Computed values

When AlMo [P63/mmc, no. 194] is calculated with r²SCAN, the volume is 15 Å³/atom. When BrCl2Ga [P1, no. 1] (fixed InBrCl2 cell) is calculated with HSE06+D3, the calculated lowest direct bandgap is 3.945 eV. When MoO8V2 [Cmm2, no. 35] ([010] axis strained by -2.25%, remaining dimensions unchanged) is calculated with PBEsol (remark: without LO-TO splitting), the highest Γ-point phonon frequency is 983 1/cm. When Fe3V [Pm-3m, no. 221] is calculated with r²SCAN (remark: doubtful), the volume is 12 Å³/atom. When Cu2O6SiSn [Pmm2, no. 25] is calculated with PBEsol (remark: not the ground state; doubtful: it includes the strain energy of another functional's geometry), the enthalpy of formation is -1.4 eV/atom. We ran r²SCAN on Se8Sn3Zr [P-3m1, no. 164] (remark: doubtful: it includes the strain energy of another functional's geometry) and found that its enthalpy of formation is -0.7 eV/atom. When AlMoNiW [F-43m, no. 216] is calculated with LDA, the enthalpy of formation is 0.0 eV/atom. We ran LDA on Co3NiMn4 [Im-3m] and found that its enthalpy of formation is 0.2 eV/atom. We ran LDA on KRb3S2 [P-4m2, no. 115] and found that its electron band mass is 0.32 m0. We ran PBEsol on CdHg5S4Te2 [P3m1, no. 156] and found that its softest optical mode frequency at q = 0 (negative if unstable) is 14.49 1/cm. When AgCu3Ni2 [P6/mmm, no. 191] is calculated with AM05, the calculated bandgap energy is 0.0 eV. We ran GLLB-SC on MgCN2 [R-3m] (at 8 GPa) and found that its calculated lowest direct bandgap is 7.073 eV. When AlHfO6Sr2 [Fm-3m, no. 225] is calculated with PBEsol, the softest optical mode frequency at q = 0 (negative if unstable) is 58.14 1/cm, the electron-phonon mass enhancement parameter λ is 0.149 and the 300 K electron mean free path is 6.785 nm. When NaOSbSr2 [P4/mmm, no. 123] is calculated with MACE-MPA-0 (machine-learned potential), the softest optical mode frequency at q = 0 (negative if unstable) is 59.85 1/cm. When Cl4K2Ni [P4/mmm, no. 123] is calculated with PBEsol (remark: doubtful), the electron band mass is 1.34 m0. We ran HSE06 on S4Se2Zr3 [Cm, no. 8] (remark: doubtful: it includes the strain energy of another functional's geometry) and found that its enthalpy of formation is -1.7 eV/atom.